DFT results

crystal & symmetry & case & functional & remark & result \\
\hline
GeSiO$_{4}$ & Cmmm & -2% axial strain in the [001] direction & PBEsol & - & calculated minimum direct energy gap 3.099 eV \\
gamma-Ni$_{2}$SiO$_{4}$ & - & spins antiparallel between neighbouring (001) planes & PBE+U & doubtful: it includes the strain energy of another functional's geometry & relative energy E$_{rel}$ (FM-initialized state taken as zero) 6.66 meV per Ni atom \\
NbSn$_{2}$S$_{3}$Se$_{3}$ & P3m1 & biaxially strained by -3% in the (0001) plane & rev-vdW-DF2 & - & cell volume per atom 22.7 Å³/atom \\
Ho4Gd8Fe2Hg3 & I4/mmm & - & PBE+U & - & cell parameter a 9.677 Å; c lattice constant 10.01 Å \\
HgB$_{2}$CSi & Pmn2$_{1}$ & - & PBEsol & - & formation energy 0.43 eV atom⁻¹ \\
Sn2Ge2SeTe3 & - & sheet, +1.6% biaxial strain in its plane & HSE03 & - & calculated energy band gap 0.61 eV \\
Mg2GeSiN4 & Pc & -2% uniaxial strain along [100] & PET-OMAD-S (machine-learned potential) & - & cell volume per atom 11.1 Å³/atom \\
Ru$_{2}$RhCoAl$_{4}$ & P4/mmm & - & PBE & - & cell parameter a 5.915 Å; c lattice constant 2.989 Å; ρ 7.492 g/cc; nearest-neighbor distance averaged over all atoms 2.550 Å \\